Calculated properties

crystal, symmetry, system, functional, remark, defect relaxation volume in charge state +2 at E_F = E_VBM [Å³], defect relaxation volume in charge state +2 at E_F = E_CBM [Å³], "∂E^f/∂ε_biax, (001) plane, tensile ε > 0, q = +2, E_F = VBM [meV/%]", "lowest slope of formation energy vs. tensile strain among defect orientations, uniaxial stress along [100], charge +2, Fermi level at the valence band maximum [meV/%]", "upper limit over orientations of the formation energy vs. tensile strain slope, uniaxial stress along [100], charge +2, Fermi energy at the valence band edge [meV/%]"
4H-SiC, "P63mc, No. 186", "O_i–O_C complex, most stable geometry for each charge state", r2SCAN, not checked against measurements, 9.0, 9.7, -496, -297, -1